Computed values

With r2SCAN, we obtain for LuBi2O4I in P4/mmm a net magnetic moment of 0.00 μB/atom.
Calculations on ZnGeSe2 in P3m1 with r²SCAN+rVV10 yield a net magnetic moment of 0.00 μB/atom.
Calculations on SrSnP in P4/nmm, #129 with r²SCAN+rVV10 yield a net magnetic moment of 0.00 μB/atom.
Calculations on NaZnSb (sodium zinc antimonide) in P6_3mc, #186 with r²SCAN+rVV10 yield a net magnetic moment of 0.00 μB/atom.
With r2SCAN, we obtain for NiSi2P3 in Cmc2_1, #36 a net magnetic moment of 0.00 μB/atom.
With r²SCAN+rVV10, we obtain for Cs2CdPb4 in Imm2, #44 a net magnetic moment of 0.00 μB/atom.
With r²SCAN+rVV10, we obtain for Cs2Sn2BrCl5 in Pmc2_1, #26 a net magnetic moment of 0.00 μB/atom.
Calculations on MgPtGe in Pnma with PBEsol yield a net magnetic moment of 0.00 μB/atom.